Computed values

Calculations on Pb2SbI (P4/mmm) with DFT-PBE yield a lowest zone-centre optic mode frequency (negative when imaginary) of -49.81 1/cm.

With DFT-PBEsol, we obtain for NaReO4 (I41/a) (+1.2% biaxial strain in the (001) plane) a relative change in the (001) interplanar spacing of -1.013 %.